gas-phase reaction [Zn(OH)2]2 → 2 Zn(OH)2 by a collision-limit estimate on CCSD(T)//PBE0-D3(BJ) (remark: not checked against measurements) -> common logarithm of an upper bound on the high-pressure-limit rate constant in s⁻¹ at 200 °C -0.5, common logarithm of an upper bound on the high-pressure-limit rate constant in s⁻¹ at 300 °C 2.7, common logarithm of an upper bound on the high-pressure-limit rate constant in s⁻¹ at 400 °C 5.0
gas-phase reaction MnCl3 → MnCl2 + Cl by a collision-limit estimate on ωB97M(2)//PBE0-D3(BJ) (remark: not checked against measurements) -> common logarithm of an upper bound on the high-pressure-limit rate constant in s⁻¹ at 200 °C -3.5, common logarithm of an upper bound on the high-pressure-limit rate constant in s⁻¹ at 300 °C -0.2, common logarithm of an upper bound on the high-pressure-limit rate constant in s⁻¹ at 400 °C 2.1
gas-phase reaction In(NH2)(NMe2)2 → In(NH2)(NMe2) + NMe2 by a collision-limit estimate on PBE0-D3(BJ) (remark: not checked against measurements) -> common logarithm of an upper bound on the high-pressure-limit rate constant in s⁻¹ at 200 °C -4.5, common logarithm of an upper bound on the high-pressure-limit rate constant in s⁻¹ at 300 °C -0.4, common logarithm of an upper bound on the high-pressure-limit rate constant in s⁻¹ at 400 °C 2.6
gas-phase reaction HfCpH3 → HfCpH2 + H by a collision-limit estimate on r2SCAN-D4//PBE0-D3(BJ) (remark: not checked against measurements) -> common logarithm of an upper bound on the high-pressure-limit rate constant in s⁻¹ at 200 °C -17.5, common logarithm of an upper bound on the high-pressure-limit rate constant in s⁻¹ at 300 °C -11.3, common logarithm of an upper bound on the high-pressure-limit rate constant in s⁻¹ at 400 °C -6.9
gas-phase reaction Hf(nPr)(NMe2)3 → Hf(NMe2)3 + nPr by a collision-limit estimate on ωB97M(2)//PBE0-D3(BJ) (remark: not checked against measurements) -> common logarithm of an upper bound on the high-pressure-limit rate constant in s⁻¹ at 200 °C -15.4, common logarithm of an upper bound on the high-pressure-limit rate constant in s⁻¹ at 300 °C -9.2, common logarithm of an upper bound on the high-pressure-limit rate constant in s⁻¹ at 400 °C -4.8
the gas-phase reaction TaCl4(NH2) → TaCl3(NH2) + Cl by a collision-limit estimate on r2SCAN-D4//PBE0-D3(BJ) (remark: not checked against measurements) -> common logarithm of an upper bound on the high-pressure-limit rate constant in s⁻¹ at 200 °C -25.3, common logarithm of an upper bound on the high-pressure-limit rate constant in s⁻¹ at 300 °C -17.8, common logarithm of an upper bound on the high-pressure-limit rate constant in s⁻¹ at 400 °C -12.5
gas-phase reaction Ag(hfac)(vtms) → Ag(hfac) + SiMe3(vinyl), hfac: hexafluoroacetylacetonato, vtms: vinyltrimethylsilane by a collision-limit estimate on PBE0-D3(BJ) (remark: not checked against measurements) -> common logarithm of an upper bound on the high-pressure-limit rate constant in s⁻¹ at 200 °C 4.6, common logarithm of an upper bound on the high-pressure-limit rate constant in s⁻¹ at 300 °C 7.2, common logarithm of an upper bound on the high-pressure-limit rate constant in s⁻¹ at 400 °C 9.1
gas-phase reaction Hf(vinyl)Cl3 → HfCl3 + vinyl by a collision-limit estimate on ωB97M-V//PBE0-D3(BJ) (remark: not checked against measurements) -> common logarithm of an upper bound on the high-pressure-limit rate constant in s⁻¹ at 200 °C -20.8, common logarithm of an upper bound on the high-pressure-limit rate constant in s⁻¹ at 300 °C -14.0, common logarithm of an upper bound on the high-pressure-limit rate constant in s⁻¹ at 400 °C -9.2
gas-phase reaction ZrCl3(OEt) → ZrCl2(OEt) + Cl by a collision-limit estimate on PBE0-D3(BJ) (remark: not checked against measurements) -> common logarithm of an upper bound on the high-pressure-limit rate constant in s⁻¹ at 200 °C -35.7, common logarithm of an upper bound on the high-pressure-limit rate constant in s⁻¹ at 300 °C -26.4, common logarithm of an upper bound on the high-pressure-limit rate constant in s⁻¹ at 400 °C -19.8
the gas-phase reaction BaCp2 → BaCp + Cp by a collision-limit estimate on r2SCAN-D4//PBE0-D3(BJ) (remark: not checked against measurements) -> common logarithm of an upper bound on the high-pressure-limit rate constant in s⁻¹ at 200 °C -21.6, common logarithm of an upper bound on the high-pressure-limit rate constant in s⁻¹ at 300 °C -14.7, common logarithm of an upper bound on the high-pressure-limit rate constant in s⁻¹ at 400 °C -9.8
gas-phase reaction GeCl(NMe2)3 → Ge(NMe2)3 + Cl by a collision-limit estimate on r2SCAN-D4//PBE0-D3(BJ) (remark: not checked against measurements) -> common logarithm of an upper bound on the high-pressure-limit rate constant in s⁻¹ at 200 °C -26.4, common logarithm of an upper bound on the high-pressure-limit rate constant in s⁻¹ at 300 °C -18.9, common logarithm of an upper bound on the high-pressure-limit rate constant in s⁻¹ at 400 °C -13.6
the gas-phase reaction ZnCl(NHiPr) → ZnCl + NHiPr by a collision-limit estimate on ωB97M(2)//PBE0-D3(BJ) (remark: not checked against measurements) -> common logarithm of an upper bound on the high-pressure-limit rate constant in s⁻¹ at 200 °C -17.2, common logarithm of an upper bound on the high-pressure-limit rate constant in s⁻¹ at 300 °C -10.9, common logarithm of an upper bound on the high-pressure-limit rate constant in s⁻¹ at 400 °C -6.5
gas-phase reaction Mg(SiMe3)Cl → MgCl + SiMe3 by a collision-limit estimate on r2SCAN-D4//PBE0-D3(BJ) (remark: not checked against measurements) -> common logarithm of an upper bound on the high-pressure-limit rate constant in s⁻¹ at 200 °C -5.3, common logarithm of an upper bound on the high-pressure-limit rate constant in s⁻¹ at 300 °C -1.2, common logarithm of an upper bound on the high-pressure-limit rate constant in s⁻¹ at 400 °C 1.6
gas-phase reaction MoCl5(NCO) → MoCl5 + NCO by a collision-limit estimate on ωB97M(2)//PBE0-D3(BJ) (remark: not checked against measurements) -> common logarithm of an upper bound on the high-pressure-limit rate constant in s⁻¹ at 200 °C 0.2, common logarithm of an upper bound on the high-pressure-limit rate constant in s⁻¹ at 300 °C 3.5, common logarithm of an upper bound on the high-pressure-limit rate constant in s⁻¹ at 400 °C 5.8
gas-phase reaction SbMe2(SiMe3) → SbMe2 + SiMe3 by a collision-limit estimate on ωB97M-V//PBE0-D3(BJ) (remark: not checked against measurements) -> common logarithm of an upper bound on the high-pressure-limit rate constant in s⁻¹ at 200 °C -9.4, common logarithm of an upper bound on the high-pressure-limit rate constant in s⁻¹ at 300 °C -4.5, common logarithm of an upper bound on the high-pressure-limit rate constant in s⁻¹ at 400 °C -1.1
gas-phase reaction Hf(OMe)4(NHMe2) → Hf(OMe)4 + HNMe2 by a collision-limit estimate on ωB97M(2)//PBE0-D3(BJ) (remark: not checked against measurements) -> common logarithm of an upper bound on the high-pressure-limit rate constant in s⁻¹ at 200 °C 9.3, common logarithm of an upper bound on the high-pressure-limit rate constant in s⁻¹ at 300 °C 10.7, common logarithm of an upper bound on the high-pressure-limit rate constant in s⁻¹ at 400 °C 11.7